Calculated properties

formula & symmetry & method & result \\
\hline
MnSb3 & Pnma & DFT (r2SCAN) & abs(m_spin) on Mn (SOC) 3.86 Bohr magnetons; total spin magnetization with SOC 3.67 μB per formula unit \\
LiPuF4 & I4_1/a & DFT (r2SCAN) & abs(m_spin) on Pu (SOC) 4.28 Bohr magnetons \\
Rh3In2Sn & P-3m1 & DFT (r2SCAN) & abs(m_spin) on Rh (SOC) 0.29 Bohr magnetons; total spin magnetization with SOC 0.91 μB per formula unit \\
VSb(SeO3)4 & P2_1/c & DFT (r2SCAN) & abs(m_spin) on V (SOC) 1.51 Bohr magnetons; total spin magnetization with SOC 2.00 μB per formula unit \\
K2WBr4F2 & C2/m & r2SCAN+U+rVV10 & abs(m_spin) on W (SOC) 0.84 Bohr magnetons \\
RbPaSe2Cl & P21/m & r2SCAN+rVV10 & abs(m_spin) on Pa (SOC) 0.84 Bohr magnetons \\
NaRa2PuO6 & Fm-3m & r2SCAN+U & abs(m_spin) on Pu (SOC) 1.13 Bohr magnetons \\
Mn2FeIrP2 & Pmc21 & DFT (r2SCAN) & abs(m_spin) on Fe (SOC) 1.32 Bohr magnetons \\
Pa2PuO6 & P-3m1 & DFT (r2SCAN) & abs(m_spin) on Pa (SOC) 0.32 Bohr magnetons; abs(m_spin) on Pu (SOC) 4.25 Bohr magnetons; total spin magnetization with SOC 5.67 μB per formula unit \\
Ti8Nb2Ir & C2/m & DFT (r2SCAN) & abs(m_spin) on Nb (SOC) 0.28 Bohr magnetons \\
USbAs & P4/nmm & DFT (r2SCAN) & abs(m_spin) on U (SOC) 1.90 Bohr magnetons \\
CrUI6 & C2/m & r2SCAN+U+rVV10 & abs(m_spin) on Cr (SOC) 3.71 Bohr magnetons; abs(m_spin) on U (SOC) 2.06 Bohr magnetons; total spin magnetization with SOC 5.93 μB per formula unit \\